Calculated properties

Formula & Case & Theory & Remark & Shift in the top-electrode electron injection barrier, referenced to the stoichiometric interface [eV] \\
\hline
short-circuited W(110)/Hf$_{0.5}$Zr$_{0.5}$O$_2$(001)/W(110) capacitor with a polar Pca2_1 film & 8 cation monolayers, ordered alloy, bcc W epitaxially strained to the film, abrupt interfaces, single domain, cubic fluorite reference for P, modified top interface (outermost cations all Y, 1/2 O vacancies per outermost cation), P directed from the film into the top electrode & RPBE on r2SCAN+rVV10 geometries & not checked against measurements & -0.78 \\
short-circuited Mo(110)/Hf$_{0.5}$Zr$_{0.5}$O$_2$(001)/Mo(110) capacitor with a polar Pca2_1 film & 8 cation planes thick, ordered alloy, bcc Mo strained to fit the film, abrupt single-domain model, polarization counted from cubic fluorite, with 1 O added for each outermost cation at its top interface, polarized toward the top interface & RPBE on r2SCAN+rVV10 geometries & not checked against measurements & 0.14 \\